{"compound": "Ca₂TaZrO₆", "space_group": "R3", "method": "HSE", "remark": "doubtful: it includes the strain energy of another functional's geometry", "E_form [eV per atom]": -3.11}
{"compound": "Zn₅SnS₅Se", "space_group": "Pm", "method": "r²SCAN", "remark": "doubtful: it includes the strain energy of another functional's geometry", "E_form [eV per atom]": -0.78}
{"compound": "Cs₂HgF₆", "space_group": "Fm-3m", "method": "GGA-PBEsol", "E_form [eV per atom]": -1.81}
{"compound": "GaAl3P2As2", "space_group": "C2", "method": "BEEF-vdW", "E_form [eV per atom]": -0.51}